* HfZr5C4 (C2/m), (100) surface, 20.8 Å film: DFT-r2SCAN electron work function 3.05 eV
* body-centered cubic Ta (001) surface, slab thickness = 14.8 Å: r2SCAN+SOC electron work function 3.77 eV; vs experimental value: work function 4.15 eV (single crystal, (001) face)
* Pt₅Rh₂Mo₂ (100) surface (C2/m), slab thickness = 8.2 Å: HSE12s electron work function 4.94 eV
* YbB₆ (110) surface (Pm3̄m), slab thickness = 8.7 Å: DFT-r2SCAN electron work function 5.26 eV; vs experimental value: YbB6 (Pm-3m): work function 3.13 eV (thermionic)
* Pd2Au8Ag, (110) film, about 8 Å thick (on the ordered crystal's own axes): N12 electron work function 4.71 eV
* BaPd2Ge (P63/mmc), (11-20) surface, 8.8 Å film: DFT-HSE06 electron work function 3.07 eV
* NiPt₂CoFe₄ (110) surface (P4mm), slab thickness = 5.7 Å: DFT-r2SCAN electron work function 4.83 eV
* Mo₈WTa₂ (001) surface (C2/m), slab thickness = 20.5 Å: DFT-r2SCAN electron work function 3.72 eV
* W2CoNi (C2/m), (010) surface, 8.3 Å film: DFT-PBEsol electron work function 4.17 eV
* Mo₆NbTa₅ (001) surface (Immm), slab thickness = 20.3 Å: r2SCAN+SOC electron work function 4.67 eV
* LaSb (110) surface (P4/mmm), slab thickness = 11.7 Å: optB86b-vdW (remark: doubtful) electron work function 3.67 eV
* Al₃Zn (110) surface (P4/mmm), slab thickness = 10.0 Å: r2SCAN+D3(BJ)-ATM electron work function 4.42 eV